Simulation summary

Formula, Space group, Theory, Result, experiment
MnRhSb, F-43m, GGA-PBE, maximum local magnetic moment 3.54 μ_B; magnetisation μ_0M 0.69 T; absolute spin polarisation at the Fermi level 16 %; ferromagnetic stabilization energy relative to the lowest competing magnetic order 57 meV per magnetic atom, saturation moment per atom = 1.21 μB (C1_b half-Heusler)
BaAlSiH, "P3m1, #156", HSE, formation energy from the elements -0.51 eV per atom, -
BaSmCuFeO₅, "P4mm, #99", r²SCAN+U, ρ 6.85 g/cm³; energy relative to competing phases -17 meV atom⁻¹, -
Ba6(S3)(SH)2SF6, P1, r²SCAN+rVV10, ρ 4.42 g/cm³; cohesive energy per atom 4.76 eV per atom, -
Sr₂MgTeO₆, "C2/m, #12", an optimally tuned hybrid with spin-orbit coupling, computed electronic band gap 5.68 eV, -
TaI3Br2, P-62c, optB86b-vdW, magnetic moment 0.00 μB/atom, -
Ta₄W₃Ge, "I4/mcm, #140", r²SCAN, formation energy from the elements -0.05 eV per atom, -
Li₉Mg₇N₈, "F4̄3m, #216", r²SCAN, ρ 2.36 g/cm³; cohesive energy per atom 3.38 eV per atom; D(E_F) 0.29 per eV per atom, -